First-principles data

Within rev-vdW-DF2//r²SCAN+rVV10, a neutral Ge atom on Ga's site in clean GaN(000-1)-2×2 with Ga adatoms (1.05 nm² cell) (remark: r2SCAN+rVV10 missed its lab check; the polar slab has an unscreened field; the reference has a trapped carrier, so it depends on that one's depth) is found to have an E_seg from the 6th atomic layer to the adatom site, negative = favorable of -0.01 eV, a ΔE_seg from layer 6 to layer 2, negative when the atom prefers layer 2 of -0.64 eV and a segregation energy from layer 6 to layer 4, negative if favorable of -0.17 eV.